First-principles data

With BEEF-vdW, we obtain for monoclinic MnScO2F (space group Cc, monoclinic) a density of 3.99 g/cm³.

With r2SCAN meta-GGA, we obtain for tetragonal Na5TlS4 (space group I-42d, tetragonal) a density of 2.77 g/cm³, an energy above competing phases of 162 meV/atom and a cohesive energy of 2.84 eV/atom.

Calculations on tetragonal Na5LiBiAs (space group P4/nmm, tetragonal) with r2SCAN+rVV10 yield a density of 3.65 g/cm³ and a cohesive energy of 2.13 eV/atom.

Calculations on trigonal Hf2Ta3C3Br (space group P-3m1, trigonal) with r2SCAN+rVV10 yield a density of 12.69 g/cm³, a cohesive energy of 7.93 eV/atom and a states at Fermi level of 0.294 per eV per atom.

Calculations on hexagonal ScMgTl (space group P63/mmc, hexagonal) with r2SCAN meta-GGA yield a density of 6.80 g/cm³, an energy above competing phases of 17 meV/atom, a cohesive energy of 2.89 eV/atom and a states at Fermi level of 0.51 per eV per atom.

Calculations on rhombohedral Na3GeO3 (space group R-3, rhombohedral) with r2SCAN meta-GGA yield a density of 3.09 g/cm³, an energy above competing phases of 40 meV/atom and a cohesive energy of 4.00 eV/atom.

With DFT (PBE), we obtain for tetragonal Pd2TlBi (space group P4/nmm, tetragonal) a density of 10.64 g/cm³, an energy above competing phases of 198 meV/atom, a cohesive energy of 3.04 eV/atom and a states at Fermi level of 0.62 per eV per atom.

Calculations on orthorhombic NO2Cl (space group P212121, orthorhombic) with r2SCAN+D4 yield a density of 1.86 g/cm³ and an energy above competing phases of 30 meV/atom.

Calculations on triclinic Ca2Hf5O12 (space group P1, triclinic) with DFT (PBE) yield a density of 7.98 g/cm³, an energy above competing phases of 22 meV/atom and a cohesive energy of 7.24 eV/atom.

Calculations on anti-CdCl2-type Cs2O with vdW-DF3-opt2 yield a density of 4.83 g/cm³. In the lab, it shows a density of 4.65 g/cm³ (hexagonal, 298 K).

Calculations on rhombohedral Ni12Fe11TiO32 (space group R3m, rhombohedral) with r2SCAN+U yield a density of 5.41 g/cm³, an energy above competing phases of 10 meV/atom and a states at Fermi level of 0.25 per eV per atom.

With DFT-LDA, we obtain for triclinic SrPb2(PF6)F5 (space group P1, triclinic) a density of 5.40 g/cm³.